Cl-for-O substitution in amorphous Ga-Zn oxide with 5 Ga to every 1 Zn, O site, d(Ga–O) = 1.79, 1.88, 1.91 Å in the defect-free cell | DFT-HSE06 (remark: a learned potential made the glass; not checked against measurements; one site in one model) | energy of the oxygen vacancy filling reaction with half a molecule of Cl2 (defect charge 0 unfilled and +1 filled, Fermi level at the conduction band minimum, negative if favoured) 0.34 eV
Cl-for-O substitution in amorphous In-Ga oxide with 2 In to every 1 Ga, at the oxygen site bound to gallium at 1.87 and 1.89 Å and to indium at 2.41 and 2.47 Å prior to defect formation | DFT-HSE06 (remark: a learned potential made the glass; not checked against measurements; one site in one model; includes a lasting rearrangement of the glass) | energy of the oxygen vacancy filling reaction with half a molecule of Cl2 (defect charge 0 unfilled and +1 filled, Fermi level at the conduction band minimum, negative if favoured) -2.17 eV | energy of the oxygen vacancy filling reaction with half a molecule of Cl2 (defect charge +2 unfilled and +1 filled, Fermi level at the conduction band minimum, negative if favoured) -1.57 eV
F-for-O substitution in amorphous Ga-Zn oxide with 2 Ga to every 1 Zn, at the oxygen site bound to gallium at 1.82 and 1.95 Å and to zinc at 1.98 Å before defect formation | HISS (remark: a learned potential made the glass; not checked against measurements; one site in one model) | energy of the oxygen vacancy filling reaction with half a molecule of F2 (defect charge 0 unfilled and +1 filled, Fermi level at the conduction band minimum, negative if favoured) -3.91 eV | energy of the oxygen vacancy filling reaction with half a molecule of F2 (defect charge +2 unfilled and +1 filled, Fermi level at the conduction band minimum, negative if favoured) -5.37 eV
Cl on O's site in amorphous In-Ga oxide (In:Ga = 1:5), at an O site originally bonded to Ga at 1.85 Å, Ga at 1.90 Å, Ga at 1.91 Å | HSE06 (relaxed in HSE06) (remark: a learned potential made the glass; not checked against measurements; one site in one model; includes a lasting rearrangement of the glass) | energy of the oxygen vacancy filling reaction with half a molecule of Cl2 (defect charge 0 unfilled and +1 filled, Fermi level at the conduction band minimum, negative if favoured) -0.83 eV | energy of the oxygen vacancy filling reaction with half a molecule of Cl2 (defect charge +2 unfilled and +1 filled, Fermi level at the conduction band minimum, negative if favoured) -1.48 eV
Cl-for-O substitution in amorphous Ga-Zn oxide with 1 Ga to every 2 Zn, at the oxygen site bound to gallium at 1.86 and 1.88 Å and to zinc at 1.96 Å before defect formation | DFT-HSE06 (remark: a learned potential made the glass; not checked against measurements; one site in one model; includes a lasting rearrangement of the glass) | energy of the oxygen vacancy filling reaction with half a molecule of Cl2 (defect charge 0 unfilled and +1 filled, Fermi level at the conduction band minimum, negative if favoured) -1.72 eV | energy of the oxygen vacancy filling reaction with half a molecule of Cl2 (defect charge +2 unfilled and +1 filled, Fermi level at the conduction band minimum, negative if favoured) -2.78 eV
Cl on O's site in amorphous In-Ga-Zn oxide (In:Ga:Zn = 2:1:1), at an O site originally bonded to In at 2.02 Å, In at 2.06 Å, In at 2.12 Å | HISS (remark: a learned potential made the glass; not checked against measurements; one site in one model) | energy of the oxygen vacancy filling reaction with half a molecule of Cl2 (defect charge 0 unfilled and +1 filled, Fermi level at the conduction band minimum, negative if favoured) -0.84 eV
Cl-for-O substitution in amorphous In-Ga oxide with 3 In to every 1 Ga, at the oxygen site bound to gallium at 1.89 and 1.98 Å and to indium at 2.15 and 2.45 Å prior to defect formation | DD-PBE0 (remark: a learned potential made the glass; not checked against measurements; one site in one model; includes a lasting rearrangement of the glass) | energy of the oxygen vacancy filling reaction with half a molecule of Cl2 (defect charge 0 unfilled and +1 filled, Fermi level at the conduction band minimum, negative if favoured) -1.82 eV | energy of the oxygen vacancy filling reaction with half a molecule of Cl2 (defect charge +2 unfilled and +1 filled, Fermi level at the conduction band minimum, negative if favoured) -0.82 eV